Simulation summary

crystal	space group	functional	remark	result
Cr-Mo-Ru compound CrMoRu	#74	revTPSS	doubtful: it includes the strain energy of another functional's geometry	Cr2Ru–Mo2Ru mixing energy (Fd-3m endmembers as reference) 34.31 meV atom⁻¹
Fe2Ge2LaSi4Y	#38	DFT-PBEsol	-	density of states within about 0.2 eV of the Fermi energy 0.420 states/eV per atom; Hill shear modulus 68.61 GPa; Young's modulus E in the Hill approximation 173.2 GPa; VRH Poisson's ratio 0.262; speed of sound (longitudinal, polycrystalline) 5.955 km s⁻¹; transverse elastic wave velocity in the polycrystal 3.382 km s⁻¹
Ir-Ag-Sn compound IrAgSn4	#123	optB88-vdW	-	density of states within about 0.4 eV of the Fermi energy 0.463 states/eV per atom
magnesium orthogermanate	#164	DFT-PBEsol	-	electron effective mass 0.37 m_0